DFT results

monoclinic NbBaP$_2$O$_8$ in C2/m, No. 12, neutral O self-interstitial (O$_{i}$), supercell of 36 atoms
functional: DFT-HSE06
density of states within about 0.4 eV of the Fermi level: 0.106 states/eV per atom

cubic ZnNiPtHf in F$\bar{4}$3m, No. 216, neutral Pt on the Hf site (Pt$_{Hf}$), supercell of 32 atoms
functional: DFT-r2SCAN
density of states within about 0.4 eV of the Fermi level: 0.551 states/eV per atom

Pt3TeS2Se3 in P3m1, neutral Pt vacancy (next to 3 Se and 3 Te), 36-atom cell
functional: DFT-r2SCAN
density of states within about 0.4 eV of the Fermi level: 0.230 states/eV per atom

hexagonal CoNb in P6$_3$/mmc, No. 194
functional: MS1
density of states within about 0.4 eV of the Fermi level: 1.092 states/eV per atom